First-principles data

When BaRu2Ga2C in P4/mmm is calculated with DFT-r2SCAN, the absorption cross section per particle volume (C_abs/V) for a small sphere immersed in water, 400 to 700 nm is 16 μm²/μm³ and the absorption cross section per particle volume (C_abs/V) for a small sphere immersed in water, 700 to 1350 nm is 5.6 μm²/μm³.
We ran r2SCAN+rVV10 on (C4H8N10)Cl2·2H2O in P-1 and found that its size of the Cl NMR quadrupolar coupling CQ is 3.31 MHz and its highest ν_NQR(Cl) is 1.85 MHz.
We ran DFT-r2SCAN on half-Heusler MgPtSb in F-43m and found that its average Mg Bader charge is 1.63 e, its average Pt Bader charge is -1.73 e and its average Sb Bader charge is 0.10 e.
We ran DFT-r2SCAN on Ba2Pt6GaB in R-3m and found that its partial DOS of Ba 5d states at EF per eV and Ba atom is 0.25, its partial DOS of Pt 5d states at EF per eV and Pt atom is 0.26, its partial DOS of Ga 4s states at EF per eV and Ga atom is 0.049, its partial DOS of Ga 4p states at EF per eV and Ga atom is 0.27 and its partial DOS of B 2p states at EF per eV and B atom is 0.63.